First-principles data

Task: estimate the PBEsol result for palladium nickel germanide (PdNiGe$_{2}$) (Pmc2$_{1}$, orthorhombic).
Answer: mean density of states in a window of roughly ±0.2 eV centred on E$_{F}$ 0.259 states/eV per atom